Relaxed structures from a DFT study of interstitial H near the interface of HfO2 on Ge(001)

They can include metastable forms and reference structures, such as a clean host or a free molecule. Learned potentials proposed many of the starting structures, and made any amorphous part.

A periodic cell (Ge176H9Hf74O172, charge +1), relaxed in HSE06:
431
Lattice="11.3521 11.3521 0 -11.3521 11.3521 0 -0.0988 -0.4446 27.7928" pbc="T T T"
Ge 0.337 2.432 0.482
Ge -3.227 5.529 0.547
Ge -5.512 7.961 0.509
Ge 5.845 7.97 0.503
Ge -0.276 8.765 0.454
Ge 0.346 13.787 0.483
Ge -3.225 16.883 0.545
Ge -0.276 20.114 0.455
Ge 3.274 5.009 0.627
Ge -8.709 11.399 0.617
Ge 2.647 11.4 0.616
Ge -6.262 14.604 0.65
Ge 5.089 14.597 0.649
Ge 3.276 16.354 0.629
Ge -2.578 11.278 0.701
Ge 8.771 11.271 0.699
Ge -1.547 7.022 1.683
Ge -4.278 9.778 1.724
Ge 7.072 9.778 1.733
Ge -1.546 18.372 1.686
Ge 1.448 4.082 1.928
Ge 4.184 6.907 1.922
Ge -7.164 12.735 1.921
Ge 4.192 12.73 1.926
Ge 1.458 15.427 1.939
Ge 4.19 18.238 1.937
Ge 1.289 9.896 1.972
Ge 6.912 15.447 2.047
Ge -4.438 15.452 2.047
Ge 1.29 21.243 1.974
Ge -1.28 1.385 2.071
Ge -1.268 12.737 2.075
Ge -0.072 5.599 3.149
Ge -0.069 16.946 3.149
Ge -5.695 11.231 3.182
Ge 5.658 11.231 3.196
Ge -2.877 8.41 3.256
Ge 2.768 8.413 3.261
Ge -2.862 14.102 3.348
Ge 2.765 19.749 3.259
Ge -2.874 19.759 3.26
Ge 5.624 5.628 3.438
Ge -8.582 14.031 3.435
Ge 2.778 14.023 3.447
Ge 8.479 14.096 3.35
Ge 0.008 11.256 3.521
Ge 5.618 16.948 3.462
Ge -0.008 22.602 3.509
Ge 1.344 6.978 4.648
Ge -7.107 9.825 4.65
Ge -1.454 4.229 4.696
Ge 4.232 9.839 4.668
Ge -4.275 12.602 4.675
Ge 7.071 12.608 4.691
Ge -1.443 15.576 4.706
Ge 1.35 18.315 4.656
Ge 4.186 4.174 4.76
Ge -4.273 7.041 4.764
Ge 7.077 7.048 4.774
Ge -1.489 9.799 4.758
Ge 4.203 15.48 4.801
Ge -1.491 21.149 4.766
Ge -9.961 12.676 4.886
Ge 1.419 12.663 4.909
Ge 2.761 5.602 6.124
Ge -0.031 8.383 6.126
Ge -5.647 14.121 6.062
Ge 5.674 14.051 6.135
Ge 2.766 16.928 6.126
Ge -0.034 19.72 6.123
Ge -0.062 2.801 6.18
Ge -2.85 5.621 6.168
Ge -5.723 8.439 6.152
Ge 5.641 8.462 6.154
Ge -8.528 11.173 6.159
Ge 2.878 11.223 6.21
Ge 8.463 11.241 6.157
Ge -2.872 11.259 6.154
Ge -0.039 14.15 6.182
Ge -2.844 16.973 6.168
Ge -7.299 12.899 7.37
Ge -4.272 4.151 7.536
Ge 4.195 7.014 7.526
Ge 1.401 9.791 7.545
Ge 4.198 18.339 7.53
Ge -1.479 1.338 7.556
Ge 1.349 4.246 7.581
Ge -1.42 7.01 7.602
Ge -4.232 9.807 7.555
Ge 7.07 9.856 7.595
Ge -1.453 12.687 7.561
Ge 4.293 12.669 7.61
Ge -4.271 15.515 7.551
Ge 1.396 15.553 7.603
Ge -1.424 18.361 7.614
Ge 1.377 21.131 7.562
H -6.283 12.191 8.471
Ge -0.04 -0.11 8.932
Ge -5.716 5.573 8.934
Ge 5.632 5.597 8.928
Ge -0.014 11.238 8.937
Ge -2.85 2.782 8.989
Ge 2.768 2.844 9.002
Ge -0.025 5.623 9.049
Ge -2.805 8.449 9.026
Ge 2.795 8.392 8.988
Ge 8.525 8.471 9.01
Ge 5.701 11.263 9.039
Ge -2.833 14.129 8.981
Ge 2.848 14.12 8.978
Ge -0.007 16.953 9.037
Ge 2.788 19.719 8.977
Ge -5.419 11.025 9.281
Ge 1.382 1.308 10.307
Ge -4.281 6.996 10.32
Ge 7.071 7.013 10.318
Ge 1.4 12.669 10.311
Ge -1.401 4.156 10.427
Ge 4.252 4.219 10.426
Ge -7.157 9.746 10.41
Ge 4.234 9.809 10.352
Ge 7.134 12.708 10.422
Ge -1.398 15.512 10.431
Ge 4.24 15.556 10.431
Ge 1.384 7.036 10.48
Ge -1.367 9.871 10.48
Ge 9.96 9.875 10.477
Ge -4.132 12.725 10.504
Ge 1.373 18.382 10.485
Ge -2.825 5.662 11.748
Ge 5.642 8.383 11.747
Ge 2.804 11.249 11.697
Ge -8.551 11.264 11.704
Ge -2.828 17.022 11.74
Ge 0.034 2.682 11.806
Ge -5.7 8.344 11.784
Ge 0.039 14.032 11.803
Ge -5.67 14.107 11.809
Ge 5.685 14.107 11.802
Ge 2.763 5.581 11.88
Ge -2.683 11.36 11.941
Ge 8.613 11.382 11.886
Ge 2.761 16.93 11.879
Ge 0.033 8.472 11.988
Ge 0.019 19.831 11.977
Ge 7.063 9.924 13.043
Ge -4.096 4.097 13.125
Ge -4.28 9.915 13.055
Ge -7.192 12.693 13.096
Ge 4.157 12.691 13.085
Ge -4.096 15.46 13.123
Ge 4.21 6.998 13.237
Ge 1.338 4.138 13.269
Ge -7.153 6.973 13.268
Ge -1.441 7.004 13.332
Ge -9.859 9.973 13.33
Ge 1.501 9.975 13.335
Ge 1.338 15.488 13.272
Ge -1.446 18.362 13.33
Ge -1.28 1.362 13.438
Ge -1.248 12.724 13.465
Ge -5.444 5.658 14.338
Ge -5.451 17.024 14.328
Ge -5.812 11.213 14.397
Ge 5.536 11.216 14.394
Ge -0.524 5.091 14.51
Ge -3.141 8.371 14.525
Ge 8.206 8.385 14.516
Ge -0.524 16.449 14.506
Ge 2.695 2.58 14.604
Ge -2.255 3.317 14.571
Ge -8.139 8.781 14.607
Ge 3.217 8.779 14.606
Ge 2.706 13.929 14.603
Ge -2.254 14.674 14.57
O -4.542 7.22 14.71
O 6.809 7.228 14.705
Ge -10.969 11.531 14.941
Ge 0.402 11.529 14.955
O -6.911 10.027 15.206
O 4.444 10.025 15.207
O 1.611 1.417 15.544
H -5.021 11.942 15.49
H 6.328 11.943 15.488
O 1.629 12.767 15.558
O -7.447 14.477 15.68
O 3.911 14.488 15.678
H -0.07 5.325 15.94
H -0.076 16.684 15.938
O -5.456 16.627 16.047
O -5.447 5.268 16.058
O 3.093 5.647 16.165
O -8.68 8.45 16.203
O 2.682 8.444 16.203
O -3.311 8.836 16.219
O 8.042 8.839 16.215
O -2.689 14.433 16.249
O 3.101 17.006 16.169
O -2.687 3.08 16.252
O -0.286 10.791 16.362
O -0.289 22.141 16.353
O -2.823 5.98 16.692
O -2.825 17.331 16.689
Hf -4.661 7.166 16.883
Hf 6.694 7.166 16.877
O 0.197 7.785 16.898
O 0.195 19.137 16.897
Hf 4.133 4.391 17.299
O -6.333 8.037 17.252
O 5.023 8.034 17.258
Hf 4.134 15.742 17.304
Hf 1.986 6.803 17.352
O -9.103 10.64 17.4
O 2.249 10.635 17.401
O -6.973 12.057 17.424
O 4.379 12.056 17.423
Hf 1.985 18.156 17.353
Hf -3.774 4.239 17.521
Hf -7.143 9.837 17.5
Hf 4.21 9.834 17.498
O -5.474 14.412 17.465
O 5.877 14.412 17.471
Hf -3.773 15.591 17.52
O -3.096 11.909 17.552
O 8.256 11.91 17.551
O 2.385 3.243 17.845
O -5.145 10.398 17.788
O 6.207 10.397 17.788
O 2.387 14.593 17.846
O 0.376 5.595 17.923
Hf 0.534 9.567 17.893
Hf -8.877 12.56 17.919
Hf 2.475 12.557 17.916
O 0.375 16.948 17.922
Hf 0.535 20.92 17.887
Hf -5.053 12.515 18.025
Hf 6.298 12.514 18.024
Hf -1.381 6.807 18.098
Hf -3.095 9.914 18.132
Hf 8.258 9.915 18.13
Hf -1.382 18.161 18.097
O -5.326 5.643 18.393
O -1.379 8.852 18.374
O -5.321 16.992 18.387
O -1.378 20.208 18.372
O 0.479 1.278 18.642
O -3.64 7.787 18.555
O 7.717 7.786 18.551
O 0.48 12.627 18.644
Hf -1.61 1.569 18.674
O 3.009 5.572 18.723
Hf -1.608 12.919 18.674
O 3.003 16.922 18.726
O 2.015 8.25 18.813
O 2.017 19.604 18.81
O -0.874 3.535 18.923
O -0.872 14.885 18.923
O -2.852 5.287 19.018
O -3.34 14.083 18.997
O 8.011 14.083 18.998
O -2.848 16.639 19.016
Hf 1.032 4.095 19.117
Hf 1.034 15.449 19.117
O -1.605 11.056 19.417
O 9.746 11.059 19.418
O -7.282 9.875 19.546
O 4.069 9.874 19.545
O -10.426 10.262 19.816
O 0.925 10.261 19.82
O -5.592 12.248 19.913
O 5.76 12.247 19.912
O -8.485 12.423 19.889
O 2.867 12.423 19.889
O -7.053 15.009 19.919
O 4.298 15.011 19.919
Hf -4.428 6.51 19.957
O -1.001 6.696 20.046
Hf -4.427 17.861 19.952
O -1 18.05 20.044
O -3.798 10.124 20.053
O 7.555 10.123 20.051
Hf -2.226 3.995 20.494
Hf -2.225 15.346 20.492
O -5.374 8.158 20.598
O 5.979 8.157 20.594
Hf 0.852 0.797 20.718
Hf 3.47 5.386 20.722
Hf -8.912 9.091 20.676
Hf 2.441 9.09 20.677
Hf 0.855 12.151 20.72
Hf 3.469 16.738 20.724
O -1.355 1.861 20.79
O 1.198 2.824 20.784
O 1.385 5.324 20.764
Hf -5.685 10.242 20.755
Hf 5.667 10.241 20.753
O -1.355 13.211 20.789
O 1.199 14.177 20.785
O 1.383 16.678 20.767
Hf -6.907 13.396 20.982
Hf 4.445 13.395 20.981
Hf -2.189 10.355 21.233
Hf 9.162 10.354 21.232
O 3.359 7.314 21.266
O 3.359 18.667 21.266
O -3.413 5.485 21.362
O 5.421 5.761 21.448
O -3.412 16.836 21.358
O -5.932 5.761 21.451
O -0.829 4.535 21.831
O -0.83 15.886 21.83
Hf -0.488 6.74 21.927
Hf -0.486 18.091 21.925
O 0.842 8.351 22.02
O -1.989 8.518 21.978
O -9.414 10.861 22.041
O 1.939 10.86 22.042
O 0.843 19.702 22.018
O -1.987 19.87 21.976
O -3.266 3.115 22.111
O -7.254 9.535 22.071
O 4.099 9.534 22.071
O -3.265 14.467 22.11
O -0.54 11.17 22.188
O 10.811 11.17 22.186
O -6.007 11.68 22.349
O 5.345 11.68 22.347
Hf -6.27 7.713 22.392
Hf 5.083 7.712 22.39
Hf 1.038 3.989 22.48
O 3.072 4.414 22.485
O -3.159 11.599 22.471
O 8.193 11.599 22.47
O -8.174 13.12 22.526
O 3.178 13.12 22.525
Hf 1.038 15.341 22.481
O 3.071 15.767 22.486
O -5.997 14.487 22.602
O 5.355 14.487 22.602
Hf -4.594 4.563 22.741
Hf -4.593 15.914 22.738
Hf -1.822 1.856 22.826
O -4.647 9.293 22.774
O 6.706 9.293 22.771
Hf -1.821 13.208 22.826
O 0.226 2.142 23.265
O 0.227 13.493 23.267
O 0.806 5.855 23.419
O -4.65 6.748 23.396
O 6.703 6.747 23.393
Hf 0.578 9.843 23.363
Hf -7.816 11.249 23.364
Hf 3.537 11.248 23.363
O 0.805 17.206 23.421
Hf 0.578 21.194 23.362
O -1.835 6.47 23.487
O -1.834 17.821 23.484
Hf -3.057 8.163 23.76
Hf 8.297 8.162 23.757
Hf -4.691 11.122 23.933
Hf 6.662 11.122 23.932
Hf -7.564 14.602 23.981
Hf 3.788 14.601 23.98
O -6.816 7.502 24.343
O 4.536 7.5 24.339
O -8.974 9.78 24.285
O 2.379 9.782 24.286
O -1.04 9.055 24.412
O -1.039 20.406 24.41
O -1.917 3.37 24.462
O -1.917 14.721 24.461
O 1.771 3.705 24.568
O 1.772 15.057 24.571
O -4.088 4.648 24.696
O -6.451 10.461 24.715
O 4.902 10.461 24.714
O -1.985 12.272 24.682
O 9.37 12.271 24.681
O -4.088 15.999 24.693
O 4.734 4.756 24.894
O -8.391 12.755 24.926
O 2.964 12.755 24.925
O -4.557 12.913 24.945
O 6.799 12.911 24.945
O 4.734 16.108 24.893
O -3.389 9.888 24.968
O 7.965 9.888 24.966
O -11.051 11.206 25.03
O 0.299 11.207 25.032
Hf 0.99 1.774 25.126
Hf -2.108 5.362 25.121
Hf 0.993 13.126 25.128
Hf -2.107 16.714 25.118
Hf -5.37 6.293 25.311
Hf 5.983 6.294 25.308
Hf 1.407 5.723 25.38
Hf 1.406 17.074 25.382
O -3.309 7.015 25.541
O -3.308 18.366 25.538
Hf -7.769 8.829 25.605
Hf 3.585 8.829 25.604
Hf -1.579 10.561 25.618
Hf 9.775 10.56 25.617
O 2.134 7.494 25.801
Hf 8.371 13.648 25.806
Hf -2.984 13.65 25.804
O 2.131 18.847 25.801
O -0.395 5.682 26.082
O -0.396 17.033 26.082
O -0.305 2.362 26.644
O -0.299 13.719 26.647
O -6.172 7.814 26.678
O 5.191 7.821 26.67
O 2.481 4.845 26.879
H 0.312 7.941 26.945
O 2.48 16.202 26.884
H 0.321 19.293 26.949
O -2.793 4.107 26.969
H -5.871 13.75 27.043
H 5.479 13.752 27.039
O -2.795 15.461 26.966
O -2.797 11.87 27.055
O 8.556 11.863 27.052
O -8.037 9.938 27.26
O 3.317 9.936 27.26
O -4.711 6.047 27.649
O -1.472 9.707 27.611
O 9.882 9.703 27.611
O -9.879 12.182 27.625
O 1.478 12.183 27.621
O -4.711 17.401 27.65

A periodic cell (Ge176H9Hf74O172, net moment 1 μB), relaxed in HSE06:
431
Lattice="11.3521 11.3521 0 -11.3521 11.3521 0 -0.0988 -0.4446 27.7928" pbc="T T T"
Ge -0.273 8.828 0.402
Ge -0.281 20.184 0.415
Ge 0.426 2.469 0.495
Ge -3.154 5.529 0.505
Ge -5.437 7.938 0.467
Ge 5.896 7.976 0.489
Ge 0.468 13.82 0.465
Ge -3.158 16.895 0.52
Ge -8.639 11.404 0.599
Ge -2.583 11.354 0.641
Ge 2.732 11.41 0.584
Ge 8.755 11.361 0.649
Ge 3.342 5.034 0.678
Ge -6.213 14.615 0.66
Ge 5.14 14.618 0.671
Ge 3.346 16.393 0.673
Ge -1.502 7.047 1.649
Ge -4.226 9.761 1.657
Ge 7.101 9.817 1.715
Ge -1.507 18.406 1.666
Ge 1.324 9.924 1.925
Ge -7.11 12.743 1.934
Ge 4.236 12.746 1.94
Ge 1.314 21.271 1.944
Ge -1.241 1.414 2.042
Ge 1.519 4.092 1.972
Ge 4.262 6.914 1.96
Ge -1.179 12.755 1.987
Ge -4.384 15.473 2.039
Ge 1.512 15.461 1.958
Ge 6.974 15.481 2.04
Ge 4.26 18.278 1.952
Ge -0.037 5.621 3.143
Ge -5.658 11.152 3.104
Ge -2.837 8.423 3.236
Ge 2.793 8.431 3.242
Ge 5.691 11.242 3.209
Ge -0.041 16.976 3.15
Ge -2.848 19.787 3.244
Ge 2.791 19.781 3.249
Ge -2.827 2.765 3.347
Ge -2.757 14.109 3.257
Ge -5.681 5.616 3.467
Ge -11.327 11.275 3.495
Ge 0.037 11.27 3.487
Ge -8.521 14.033 3.478
Ge 2.817 14.045 3.459
Ge -5.678 16.96 3.484
Ge -3.974 12.347 4.376
Ge 1.362 7.008 4.646
Ge -1.42 4.249 4.701
Ge -1.43 9.789 4.745
Ge -7.096 9.855 4.665
Ge 4.244 9.855 4.669
Ge 7.107 12.629 4.693
Ge -1.425 15.585 4.702
Ge 1.375 18.346 4.656
Ge 4.177 4.218 4.83
Ge -4.237 7.067 4.767
Ge 7.107 7.077 4.775
Ge 4.242 15.506 4.808
Ge -1.464 21.172 4.757
Ge -9.929 12.68 4.904
Ge 1.432 12.677 4.896
H -5.005 13.357 5.336
Ge 2.745 5.645 6.14
Ge -0.004 8.384 6.129
Ge -5.701 8.462 6.148
Ge -2.813 11.203 6.149
Ge 5.699 14.065 6.141
Ge 2.789 16.953 6.128
Ge -0.014 19.749 6.131
Ge -0.035 2.812 6.187
Ge -2.828 5.637 6.171
Ge 5.646 8.471 6.159
Ge -8.468 11.244 6.208
Ge 2.879 11.233 6.211
Ge 8.487 11.256 6.163
Ge -0.027 14.158 6.179
Ge -2.835 16.99 6.168
Ge -5.872 14.298 6.403
Ge -4.257 4.169 7.546
Ge -7.148 7.025 7.541
Ge -1.459 1.351 7.572
Ge 1.394 4.222 7.602
Ge -1.417 7.03 7.611
Ge 4.194 7.038 7.552
Ge -9.944 9.81 7.558
Ge 1.398 9.809 7.56
Ge -4.289 9.877 7.577
Ge 7.076 9.869 7.592
Ge -1.469 12.713 7.557
Ge 4.296 12.681 7.604
Ge -4.259 15.608 7.634
Ge 1.409 15.565 7.592
Ge -1.413 18.377 7.609
Ge -7.136 12.689 7.689
Ge -5.72 5.587 8.936
Ge -0.034 11.255 8.946
Ge -0.023 -0.101 8.955
Ge -2.846 2.789 9.005
Ge 2.79 2.788 9.037
Ge -0.015 5.612 9.037
Ge 5.619 5.646 8.997
Ge -8.558 8.405 9.007
Ge 2.787 8.416 9.018
Ge -2.841 8.485 9.003
Ge 8.519 8.476 9.013
Ge -5.668 11.273 9.04
Ge 5.688 11.265 9.037
Ge -2.853 14.145 9.008
Ge 2.846 14.124 8.979
Ge -0.002 16.958 9.026
Ge -4.296 7.022 10.317
Ge 1.394 12.678 10.323
Ge 1.363 1.327 10.366
Ge -1.397 4.169 10.44
Ge 7.056 7.059 10.363
Ge -7.134 9.835 10.385
Ge 4.22 9.84 10.392
Ge -4.246 12.713 10.426
Ge 7.11 12.709 10.42
Ge -1.388 15.522 10.432
Ge 4.23 15.563 10.433
Ge 4.22 4.222 10.453
Ge 1.361 7.035 10.485
Ge -1.411 9.884 10.474
Ge 9.947 9.881 10.476
Ge 1.366 18.384 10.478
Ge -2.836 5.679 11.735
Ge -2.827 17.032 11.735
Ge 0.004 2.683 11.848
Ge -5.73 8.381 11.759
Ge 5.622 8.411 11.792
Ge -8.567 11.274 11.759
Ge 2.782 11.275 11.754
Ge 0.029 14.033 11.819
Ge -5.689 14.113 11.818
Ge 5.667 14.11 11.811
Ge 2.734 5.584 11.901
Ge -2.784 11.374 11.882
Ge 8.571 11.375 11.884
Ge 2.742 16.928 11.883
Ge -0.01 8.469 11.97
Ge -0.003 19.818 11.969
Ge -4.09 4.097 13.103
Ge -4.313 9.909 13.067
Ge 7.044 9.931 13.092
Ge -4.082 15.449 13.101
Ge -7.164 6.985 13.242
Ge -7.204 12.724 13.168
Ge 4.146 12.728 13.16
Ge 1.313 4.144 13.317
Ge -1.47 7.006 13.34
Ge 4.19 6.99 13.252
Ge -9.893 9.932 13.339
Ge 1.458 9.933 13.338
Ge 1.32 15.495 13.303
Ge -1.462 18.359 13.341
Ge -1.339 1.347 13.432
Ge -1.324 12.701 13.412
Ge -5.456 5.643 14.3
Ge -5.445 16.999 14.297
Ge -5.861 11.173 14.429
Ge 5.487 11.19 14.44
Ge -0.564 5.095 14.535
Ge -3.173 8.363 14.544
Ge 8.188 8.367 14.547
Ge -0.553 16.446 14.529
Ge -2.278 3.3 14.585
Ge -8.186 8.74 14.632
Ge 3.168 8.744 14.636
Ge -2.267 14.652 14.575
Ge 2.602 2.538 14.694
O -4.58 7.211 14.696
O 6.781 7.216 14.694
Ge 2.604 13.892 14.686
Ge 0.249 0.084 14.916
Ge 0.25 11.437 14.911
O -6.993 10.01 15.215
O 4.356 10.02 15.217
O 1.464 1.335 15.52
O 1.466 12.689 15.514
H -5.04 11.827 15.556
H 6.291 11.86 15.569
O -5.5 5.191 16.004
H -0.122 5.351 15.964
O -5.485 16.543 15.999
H -0.105 16.695 15.958
O -7.846 14.188 16.132
O 3.511 14.19 16.122
O 2.587 8.444 16.232
O -3.365 8.804 16.247
O 2.584 19.797 16.229
O -2.723 3.022 16.268
O 7.997 8.802 16.252
O -0.468 10.772 16.332
O 10.886 10.769 16.337
O -2.716 14.372 16.258
O 2.996 5.619 16.37
O 2.989 16.972 16.362
O -2.899 5.929 16.677
O -2.893 17.282 16.674
Hf 6.574 7.106 16.849
Hf -4.784 7.105 16.852
O 0.014 7.887 17.008
O 0.01 19.242 17.011
O -6.392 8.08 17.162
O 4.968 8.085 17.152
O -7.04 11.89 17.342
O 4.309 11.888 17.34
Hf 1.814 6.887 17.43
Hf 1.812 18.241 17.425
Hf -3.894 4.172 17.471
O -9.283 10.64 17.529
O 2.067 10.639 17.523
O -3.278 11.837 17.507
O 8.077 11.838 17.51
O -5.599 14.371 17.507
O 5.752 14.369 17.509
Hf -3.89 15.523 17.461
Hf 3.953 4.381 17.564
Hf -7.34 9.809 17.554
Hf 4.011 9.808 17.552
Hf 3.952 15.735 17.554
Hf -8.948 12.648 17.73
Hf 2.401 12.647 17.72
O 0.24 5.623 17.918
O 0.239 16.977 17.914
Hf 0.238 9.688 18.041
Hf -5.155 12.449 17.972
Hf 6.196 12.446 17.966
Hf 0.239 21.041 18.046
O 2.178 3.317 18.12
O 2.176 14.669 18.107
Hf -1.539 6.692 18.179
Hf -3.195 9.806 18.162
Hf 8.16 9.807 18.164
O -5.263 10.283 18.198
O 6.091 10.282 18.198
Hf -1.539 18.047 18.179
O 5.815 5.62 18.348
O -5.534 5.618 18.352
Hf -1.638 1.531 18.547
O -3.781 7.704 18.525
O 7.574 7.704 18.524
Hf -1.639 12.882 18.541
O 0.474 1.199 18.583
O 0.472 12.55 18.576
O -1.516 8.6 18.781
O -1.514 19.953 18.792
O 2.776 5.659 18.902
O 1.846 8.31 18.894
O -1.511 10.875 18.88
O 9.842 10.876 18.883
O 2.775 17.013 18.892
O 1.843 19.664 18.894
O -0.922 3.463 18.975
O -3.057 5.248 18.969
O -3.342 14.057 18.961
O 8.011 14.059 18.969
O -0.922 14.814 18.968
O -3.059 16.598 18.963
Hf 0.877 4.257 19.298
Hf 0.878 15.608 19.289
O -7.416 9.866 19.566
O 3.937 9.865 19.564
O 2.861 12.466 19.747
O -8.487 12.467 19.759
Hf -4.595 6.433 19.929
O -5.623 12.318 19.864
O 5.729 12.316 19.858
O -7.123 15.107 19.871
O 4.224 15.11 19.855
Hf -4.596 17.784 19.925
O 0.611 10.212 20.044
O 0.61 21.566 20.05
O -3.628 10.176 20.133
O 7.726 10.174 20.136
O -1.135 6.125 20.177
O -1.137 17.474 20.175
Hf -2.311 4.027 20.471
O -5.403 8.157 20.519
O 5.951 8.156 20.52
Hf -2.308 15.38 20.463
O -1.303 1.37 20.62
Hf -5.632 10.234 20.57
Hf 5.721 10.233 20.566
O -1.305 12.723 20.615
Hf 0.981 0.845 20.668
Hf -8.947 9.097 20.746
Hf 2.408 9.093 20.745
Hf 0.981 12.195 20.66
O 1.237 2.868 20.83
O 1.231 14.218 20.821
Hf 3.385 16.785 20.843
Hf 3.386 5.428 20.854
Hf -6.939 13.436 20.901
Hf 4.408 13.438 20.882
O 1.229 5.436 21.016
Hf -1.818 10.422 20.992
Hf 9.538 10.414 20.993
O 1.229 16.787 21.007
O -3.536 5.427 21.333
O 3.336 7.351 21.339
O -3.528 16.786 21.328
O 3.332 18.706 21.337
O -6.005 5.781 21.468
O 5.351 5.779 21.47
O -0.91 3.914 21.914
Hf -0.377 6.746 21.93
O -1.819 8.591 21.903
O -0.912 15.269 21.913
Hf -0.38 18.096 21.931
O -1.817 19.936 21.909
O -7.182 9.55 22.029
O 4.173 9.545 22.027
O -9.339 10.835 21.995
O 2.015 10.832 21.989
O -3.3 14.377 22.049
O -3.299 3.023 22.059
O 0.891 8.322 22.126
O 0.888 19.673 22.127
O -5.929 11.668 22.223
O 5.43 11.661 22.22
Hf -6.2 7.76 22.401
Hf 5.158 7.758 22.402
O -0.438 11.228 22.353
O 10.912 11.222 22.357
O -2.989 11.508 22.372
O 8.366 11.502 22.374
O 3.031 4.386 22.535
O -8.14 13.096 22.482
O 3.212 13.091 22.464
O -6.019 14.495 22.498
O 5.338 14.481 22.472
O 3.033 15.727 22.512
Hf 1.005 3.894 22.625
Hf 1.008 15.247 22.616
Hf -1.687 1.857 22.748
O -4.606 9.22 22.73
O 6.751 9.21 22.737
Hf -1.687 13.214 22.747
Hf -4.603 4.496 22.77
Hf -4.591 15.851 22.765
O -1.817 6.449 23.348
Hf -7.707 11.223 23.297
Hf 3.65 11.221 23.287
O 0.351 2.059 23.394
O -4.587 6.703 23.365
O 6.762 6.692 23.373
Hf 0.607 9.88 23.442
O 0.349 13.417 23.391
O -1.813 17.795 23.357
Hf 0.604 21.228 23.447
O 0.632 5.723 23.524
O 0.644 17.076 23.517
Hf -2.969 8.208 23.64
Hf 8.384 8.203 23.648
Hf -4.559 11.155 23.741
Hf 6.797 11.153 23.741
Hf 3.86 14.549 23.947
Hf -7.5 14.557 23.973
O -6.752 7.49 24.328
O 4.606 7.49 24.333
O -8.912 9.861 24.302
O 2.441 9.867 24.301
O -1.799 3.403 24.426
O -1.016 9.069 24.425
O -1.815 14.758 24.426
O -1.017 20.417 24.434
O -6.353 10.429 24.622
O 5.001 10.426 24.617
O -2.05 12.34 24.619
O 9.31 12.336 24.623
O 1.869 3.696 24.667
O -3.955 4.55 24.723
O 1.884 15.047 24.652
O -3.971 15.902 24.725
O 4.919 16.076 24.704
O 4.886 4.725 24.774
O -4.624 12.966 24.756
O 6.736 12.966 24.751
O -3.371 9.891 24.884
O 7.983 9.89 24.889
O -8.247 12.755 24.918
O 3.125 12.752 24.897
Hf -1.977 5.384 25.05
O -11.051 11.207 25.131
O 0.301 11.212 25.124
Hf -1.986 16.734 25.062
Hf 1.132 1.723 25.234
Hf 1.151 13.073 25.222
Hf -5.261 6.302 25.274
Hf 6.083 6.302 25.287
Hf 1.449 5.73 25.446
Hf 1.452 17.077 25.441
O -3.226 7.003 25.453
O -3.229 18.354 25.459
Hf -7.676 8.862 25.562
Hf 3.681 8.868 25.557
Hf -1.627 10.634 25.576
Hf 9.724 10.631 25.586
Hf -3.093 13.785 25.636
Hf 8.269 13.786 25.634
O 2.187 7.523 25.686
O 2.183 18.871 25.689
O -0.356 5.744 26.154
O -0.351 17.087 26.15
O -6.115 7.791 26.642
O -0.115 13.828 26.645
O -0.143 2.462 26.667
O 5.242 7.808 26.652
O -2.707 4.106 26.948
O 2.58 4.962 26.933
H 0.317 8.019 26.89
O 2.61 16.307 26.912
H 0.302 19.372 26.9
O -2.838 11.931 26.985
O 8.512 11.931 26.99
H -5.842 13.773 27.04
H 5.504 13.779 27.049
O -2.725 15.473 26.953
O -7.96 9.937 27.247
O 3.418 9.932 27.249
O -4.652 6.021 27.587
O -1.483 9.759 27.564
O 9.859 9.764 27.583
O -9.776 12.222 27.602
O 1.634 12.245 27.56
O -4.638 17.423 27.622
